Formula & Symmetry & System & Method & Remark & Result \\
\hline
Mg$_3$BN$_3$ & P4/mmm, #123 & started as P4/mmm & WC & doubtful: the gap is so narrow that the bands may be crossed or inverted & calculated band-gap energy 0.0 eV \\
B19 TiAu & Pmma & -2% biaxial strain in the (100) plane & PBEsol & - & lowest q = 0 optical phonon frequency ν$_{opt}$ (minus sign if imaginary) 72.48 cm-1 \\
beta-cristobalite SiO$_2$ & I$\bar{4}$2d, #122 & +3% shear strain between [110] and [001] & PET-OMat-S+D3(BJ) (machine-learned potential) & - & lowest q = 0 optical phonon frequency ν$_{opt}$ (minus sign if imaginary) 147.8 cm-1 \\
AlInW$_2$O$_8$ & P$\bar{3}$m1, #164 & - & MGGAC & doubtful & m$_h$* (harmonic average over directions) 3.656 m0 \\